Formula	Space group	System	Functional	Remark	Result
TiB2	P6/mmm	C trapped at a vacancy of B, C next to 3 B, including the vacancy's formation, C taken from CH4 with release of H2, removed B referred to the pure element	RPBE on rescaled r²SCAN geometries	not checked against measurements	solution energy without ZPE correction 2.88 eV; energy of solution corrected for zero-point vibrations using r2SCAN frequencies 2.34 eV
nickel disilicide (NiSi₂)	Fm3̄m	Pdᵢ	RPBE on r²SCAN geometries	not checked against measurements; it pushes an atom of Ni off its site	heat of solution of Pd from bulk palladium 1.36 eV
cobalt aluminide (CoAl)	Pm3̄m	He trapped at a vacancy of Al, He next to 8 Co and 6 Al, including the vacancy's formation, He taken from He gas, removed Al referred to the pure element	r²SCAN+rVV10 on rescaled r²SCAN geometries	not checked against measurements; run without spin, though r2SCAN would give the crystal moments	solution energy without ZPE correction 5.34 eV; energy of solution corrected for zero-point vibrations using r2SCAN frequencies 5.43 eV
divanadium nitride (V₂N)	P3̄1m	Mnᵢ	DFT (r2SCAN)	not checked against measurements	heat of solution of Mn from bulk manganese 4.17 eV
ruthenium monosilicide (RuSi)	Pm3̄m	Ta(Si), rich limits set by the pure elements or spontaneous vacancies, ignoring other compounds	RPBE on r²SCAN geometries	not checked against measurements; may not be converged with the cell's size	defect formation energy of dissolved Ta, Ru-rich chemical potentials, bulk Ta reference 0.41 eV; defect formation energy of dissolved Ta, Si-rich chemical potentials, bulk Ta reference 0.88 eV
Nb	Im-3m	interstitial Zn	RPBE on r²SCAN geometries	not checked against measurements	heat of solution of Zn from bulk zinc 3.02 eV
cobalt disilicide (CoSi₂)	Fm3̄m	Cr(Si)	DFT (r2SCAN)	not checked against measurements	solution energy of Cr relative to bulk Cr and bulk Si 0.91 eV
low-density amorphous form of SiO₂	-	one NO molecule, at one cell's lowest site, centred 3.28 Å from the nearest atom of the undisturbed glass, closest contact N to O 3.12 Å	rev-vdW-DF2 on r²SCAN+rVV10 geometries	not checked against measurements; the glass is a bond-switching model; the search can miss sites where the gas takes an electron or reacts	energy of solution from the gas phase (negative if energetically favourable) -0.25 eV
single Ir impurity atom in glassy SiOₓ with x = 1.5	-	charge 0, mean over cells' lowest sites	DD-PBE0 on r²SCAN geometries	not checked against measurements; the glass is a bond-switching model	solution energy relative to an isolated Ir atom -4.92 eV
RhSi	Pnma	Ir on Rh's site, rich limits set by the pure elements or spontaneous vacancies, ignoring other compounds	DFT (r2SCAN)	not checked against measurements	defect formation energy of dissolved Ir, Rh-rich chemical potentials, bulk Ir reference 0.16 eV; defect formation energy of dissolved Ir, Si-rich chemical potentials, bulk Ir reference -1.53 eV
platinum dialuminide (PtAl₂)	Fm3̄m	Re(Al)	PBEsol on r²SCAN geometries	not checked against measurements	solution energy of Re relative to bulk Re and bulk Al 2.85 eV
dimolybdenum carbide (Mo₂C)	Pbcn	Nb(Mo), rich limits set by the pure elements or spontaneous vacancies, ignoring other compounds	RPBE on r²SCAN geometries	not checked against measurements	defect formation energy of dissolved Nb, Mo-rich chemical potentials, bulk Nb reference -0.69 eV; defect formation energy of dissolved Nb, C-rich chemical potentials, bulk Nb reference -0.97 eV
zirconium disilicide (ZrSi₂)	Cmcm	Bᵢ, most stable site, B takes a site of Si and pushes that atom out, B next to 3 Si, host Si displaced off the lattice sites, B taken from B2H6 with release of H2	r²SCAN+rVV10 on rescaled r²SCAN geometries	not checked against measurements	solution energy without ZPE correction 2.47 eV; energy of solution corrected for zero-point vibrations using r2SCAN frequencies 2.11 eV
an extra Ta atom in amorphous Ti37Al27C36	-	relaxed from the largest voids, mean over sites	DFT (r2SCAN)	not checked against measurements; a learned potential made the glass	insertion energy relative to bulk Ta 0.03 eV
TaB2	P6/mmm	interstitial Ge	DFT (r2SCAN)	not checked against measurements; the ideal crystal is unstable in this method; it pushes an atom of B off its site	heat of solution of Ge from bulk germanium 9.86 eV
an extra Nb atom in amorphous ZrB2	-	relaxed from the largest voids, mean over sites	PBEsol on r²SCAN geometries	not checked against measurements; a learned potential made the glass	insertion energy relative to bulk Nb 0.26 eV
cobalt (Co)	Fm3̄m	Arᵢ, ferromagnetic, most stable site, Ar taken from Ar gas	r²SCAN on rescaled RPBE geometries	not checked against measurements; the small cell strains the interstitial, raising its energy; this functional tends to overestimate metals' moments	solution energy without ZPE correction 11.42 eV; energy of solution E_sol corrected for zero-point vibrations using RPBE frequencies 11.48 eV
interstitial Ge in amorphous Ta₂O₅	-	charge 0, mean over cells' lowest sites	DD-PBE0 on r²SCAN geometries	not checked against measurements; a learned potential made the glass; the glass settled further in some cells	solution energy relative to an isolated Ge atom -1.51 eV
niobium trialuminide (NbAl₃)	I4/mmm	Pᵢ, most stable site, P next to 5 Al and 3 Nb, host Al displaced off the lattice sites, P taken from P2 gas	RPBE on rescaled r²SCAN geometries	not checked against measurements	solution energy without ZPE correction 3.21 eV; energy of solution corrected for zero-point vibrations using r2SCAN frequencies 3.26 eV
ZrN	Fm-3m	Ir on N's site	DFT (r2SCAN)	not checked against measurements	solution energy of Ir relative to bulk Ir and N₂ 6.21 eV
iridium monosilicide (IrSi)	Pnma	Ni(Si)	RPBE on r²SCAN geometries	not checked against measurements	solution energy of Ni relative to bulk Ni and bulk Si 2.60 eV
an extra La atom in amorphous Zn2SiO4	-	charge +3, Fermi level at mid-gap, mean over cells' lowest sites	DD-PBE0 on r²SCAN geometries	not checked against measurements; a learned potential made the glass	solution energy relative to an isolated La atom -11.73 eV
titanium silicon carbide (Ti₃SiC₂)	P6₃/mmc	Agᵢ	PBEsol on r²SCAN geometries	not checked against measurements	heat of solution of Ag from bulk silver 2.15 eV
interstitial Mn in amorphous Si₂N₂O	-	charge +2, Fermi level at mid-gap, mean over cells' lowest sites	HSE06 on r²SCAN geometries	not checked against measurements; a learned potential made the glass; the guest binds to a flaw of the glass in some cells	solution energy relative to an isolated Mn atom -1.43 eV
Mo₃Al	Pm3̄n	C trapped at a vacancy of Mo, C next to 4 Mo and 2 Al, including the vacancy's formation, C taken from CH4 with release of H2, removed Mo referred to the pure element	PBEsol on rescaled r²SCAN geometries	not checked against measurements	solution energy without ZPE correction 5.36 eV; energy of solution corrected for zero-point vibrations using r2SCAN frequencies 4.78 eV
dititanium nitride (Ti₂N)	P4₂/mnm	Ar trapped at a vacancy of Ti, Ar next to 4 N and 5 Ti, including the vacancy's formation, Ar taken from Ar gas, removed Ti referred to the pure element	PBEsol on rescaled r²SCAN geometries	not checked against measurements	solution energy without ZPE correction 8.08 eV; energy of solution corrected for zero-point vibrations using r2SCAN frequencies 8.12 eV
nickel monoaluminide (NiAl)	Pm3̄m	K(Ni)	PBEsol on r²SCAN geometries	not checked against measurements; may not be converged with the cell's size	solution energy of K relative to bulk K and bulk Ni 6.58 eV
an extra La atom in densified amorphous SiO2	-	charge +2, Fermi level at mid-gap, mean over cells' lowest sites	DD-PBE0 on r²SCAN geometries	not checked against measurements; the glass is a bond-switching model	solution energy relative to an isolated La atom -5.51 eV
IrAl	Pm3̄m	Si(Al)	PBEsol on r²SCAN geometries	not checked against measurements	solution energy of Si relative to bulk Si and bulk Al 1.23 eV
rhodium aluminide (RhAl)	Pm3̄m	Bi(Rh)	optB86b-vdW on r²SCAN geometries	not checked against measurements; may not be converged with the cell's size	solution energy of Bi relative to bulk Bi and bulk Rh 6.27 eV
molybdenum disilicide (MoSi₂)	I4/mmm	Os(Si)	RPBE on r²SCAN geometries	not checked against measurements; may not be converged with the cell's size	solution energy of Os relative to bulk Os and bulk Si 3.77 eV
Ta4N5	I4/m	Ge on Ta's site, rich limits set by the pure elements or spontaneous vacancies, ignoring other compounds	DFT (r2SCAN)	not checked against measurements	defect formation energy of dissolved Ge, Ta-rich chemical potentials, bulk Ge reference 4.64 eV; defect formation energy of dissolved Ge, N-rich chemical potentials, bulk Ge reference 2.69 eV